otherwise saturated H/Si(001)-(2×1) surface, reaction GeH3Cl(g) → GeH3* + Cl* (dissociative adsorption) at the two atoms of one dimer (bare Si and bare Si), 2.36 nm² supercell by r²SCAN+rVV10 → new Ge-Si bond length in the product 2.38 angstrom, new Cl-Si bond length in the product 2.08 angstrom